Computed values

compound & symmetry & case & theory & remark & result & measured \\
\hline
ZrS2 & P-3m1 & - & GW (G₀W₀@PBEsol) & - & theoretical energy gap 1.46 eV & band gap 1.68 eV (C6, indirect) \\
zinc-blende ZnS & - & +0.8% [111] uniaxial strain & DFT-PBEsol & - & theoretical energy gap 2.05 eV & unstrained ZnS (zincblende, F-43m): band gap 3.66 eV (300 K, direct) \\
Al$_2$NP & P3m1, #156 & - & DFT-r2SCAN & doubtful: it includes the strain energy of another functional's geometry & ΔE$_f$ -0.53 eV atom⁻¹ & - \\
Cu$_2$PtNiAl$_4$ & P4/mmm, #123 & - & MACE-MPA-0 (machine-learned potential) & without LO-TO splitting & highest optical phonon frequency at Γ 333 cm^-1 & - \\